PBEsol (partly with r²SCAN force constants) + T-matrix and Boltzmann transport run on β-Si3N4 (P6_3/m, #176), nitrogen-site boron (BN), N site at Wyckoff 2c (C_3 axis), q = 0, B relaxed off-site, orientational average (remark: the same calculation in r2SCAN missed its lab check; this method makes the pure crystal's conductivity far too high; a defect's relative effect may be much too large) finished: number density of defects degrading the 300 K lattice thermal conductivity by 10% = 1.6e+19 cm⁻³, number density of defects degrading the 300 K lattice thermal conductivity by 50% = 2.6e+20 cm⁻³
transition-state theory on rev-vdW-DF2//r²SCAN+rVV10 (no better than guessing on published processes) run on uncovered Mo(110) vs. NH2/NH-terminated amorphous Si3N4 (4.3 and 4.3 per nm² respectively), initial uptake of MoO2Cl2 after the inhibitor CF3COOH (100 Pa; a layer with a one-molecule gap in each cell wherever it stays), P_prec = 10 Pa (remark: this method missed its lab check on sticking probabilities; first steps on ideal surfaces, not a film's selectivity; one patch of a glass that a learned potential made; the limits are for a further step that takes 1 s or no time; the slab has a lower form; this approach missed its lab check on selectivity; uptake on Mo(110) is rough; uptake on Si3N4 may be too high) finished: lower bound on log10(r_uptake on Mo(110) / r_uptake on Si3N4) at 250 °C = 1.6, lower bound on log10(r_uptake on Mo(110) / r_uptake on Si3N4) at 400 °C = -1.7, orders of magnitude by which uptake on Mo(110) is faster than on Si3N4 at 250 °C, upper limit = 7.9, orders of magnitude by which uptake on Mo(110) is faster than on Si3N4 at 400 °C, upper limit = 7.2
r²SCAN on HSE06 geometries run on bixbyite In2O3, indium-site manganese (MnIn), charge 0, spin 2, on the In site with 6 O at a mean 2.19 Å, about C2 symmetry, nucleus: In with 6 O at 2.13 to 2.25 Å, 3.31 Å from the atom with the most spin, mean of 2 alike finished: C_Q(¹¹⁵In) = 103 MHz, Voronoi spin population of the atom = 0.005 electrons
HISS run on an O vacancy with 2 N in place of 2 O beside it near the interface of amorphous Al2O3 on amorphous InGaZn4O7, 0.2 Å into the amorphous Al2O3 from interface 1 (remark: one site in one model; one charge is only metastable; the glass itself may hold the carrier; includes a wider rearrangement of the stack; the same calculation in HSE06 missed its lab check) finished: Fermi level above the amorphous InGaZn4O7 VBM at which charge states 0 and -1 have equal formation energy = 3.89 eV, Fermi level above the amorphous InGaZn4O7 VBM at which charge states 0 and -2 have equal formation energy = 3.90 eV, Fermi level above the amorphous InGaZn4O7 VBM at which charge states -1 and -2 have equal formation energy = 3.91 eV
ωB97M-V//r²SCAN+rVV10 run on otherwise unpassivated Al0.5Ga0.5N(10-10) surface, reaction NH3(g) + CH3* → NH2* + CH4(g) (exchange with a surface group; the molecule's H atom bonds to the surface group's C atom, and the rest of the molecule stays on the surface) at a surface Ga atom, next to an H-covered N atom, in-plane cell area 1.27 nm² (remark: not checked against measurements; one random arrangement of the alloy) finished: adsorption energy of the reactant before it reacts (negative values mean binding) = -1.58 eV, E(separated products) − E(separated reactants) = -0.42 eV, energy of the adsorbed products relative to the separated reactants, before desorption = -0.74 eV, desorption energy of the gaseous product = 0.32 eV
RPBE on r²SCAN geometries run on Ir (Fm-3m, #225), vacancy-assisted molybdenum migration, substitutional on the Ir site, paired with V_Ir (remark: the same calculation in r2SCAN missed its lab check on differences between solutes; a lower, disordered structure isn't counted) finished: E_a for diffusion, equilibrium c_v = 4.24 eV, diffusion activation energy at constant vacancy concentration = 2.76 eV
r²SCAN+rVV10 run on 2H-MoS2 (P63/mmc) with As on 2.08% of the S sites (7.7×10²⁰ cm⁻³), bulk layered crystal, periodic array of neutral dopants, at the undoped r2SCAN+rVV10 lattice (remark: not checked against measurements) finished: mean Δa/a_0 (free cell) = -0.093 %, c-axis lattice strain upon cell relaxation = -0.757 %, stress-free strain perpendicular to c = 0.239 %, (Δa/a)/N_dopant = -1.21 Å^3, calculated lattice-strain contribution to the doping-induced band gap change = -0.045 eV
optB88-vdW//r²SCAN+rVV10 run on clean (100) surface of TiN, reaction [C4H10O3P]* + Ru(PhEt)(Et-chd) → [C4H10O3P]Ru(PhEt)* + Et-chd (Ru(PhEt)(Et-chd) = (1-ethyl-1,4-cyclohexadiene)(ethylbenzene)ruthenium) at a full inhibitor layer of butylphosphonic acid (bound by BuPO3H2 → PC4H10O3* + ½ H2; 5.6 per nm²), less one molecule per cell,, 1.78 nm² supercell (remark: not checked against measurements; from a constrained structure, not a true saddle) finished: transition-state level, with the zero of energy at the separated reactants = 4.93 eV